formula	space group	system	theory	remark	result
CH4N2Se	Pmc2_1	at the lattice parameters of CH4N2S	rVV10	doubtful: a control may not isolate what it is meant to, or may not be quite as described	electron effective mass m* 1.50 m₀
Sc2GeTe	I-42d	-	hybrid DFT (HSE06)	-	theoretical electronic band gap 1.02 eV
Hf3NbCN3	Amm2	-	DFT (PBEsol)	without LO-TO splitting	top zone-centre optical mode 658 cm⁻¹
SrPdSe	I41md	-	DFT (r2SCAN)	-	mass per unit volume 6.371 g/cc; mean nearest-neighbour distance 2.780 Å; lattice parameter a 4.276 Å; cell length c 15.57 Å; average distance from the Se site to its 3 nearest neighbors 2.533 Å
Ga4Al2P3As3	Pm	under uniaxial strain of +3.6% in the [100] direction	DFT-LDA	-	hole eff. mass (directional harmonic avg.) 0.148 m₀
FeCl2F6	R-3	-	PBEsol+DMFT	-	highest long-lived on-site d-electron moment in the paramagnetic (PM) phase 2.954 Bohr magnetons; maximum instantaneous local moment of a d shell 3.165 Bohr magnetons
Sc5PdGa4	P4/mmm	-	DFT (PBEsol)	-	density of electronic states g(E) within roughly 0.2 eV on either side of the Fermi level 0.434 states/eV per atom; polycrystalline shear modulus in the Voigt-Reuss-Hill approximation 39.50 GPa; VRH-averaged elastic modulus E 103.5 GPa; C11 114.2 GPa; C12 82.43 GPa; C13 78.20 GPa
Ba4RhAu	C2/m	-	DFT (PBEsol)	-	density of electronic states g(E) within roughly 0.2 eV on either side of the Fermi level 0.506 states/eV per atom; polycrystalline shear modulus in the Voigt-Reuss-Hill approximation 6.12 GPa; VRH-averaged elastic modulus E 15.99 GPa; ν_H 0.306; longitudinal wave velocity of the polycrystalline aggregate 2.001 km/s; transverse elastic wave velocity in the polycrystal 1.059 km/s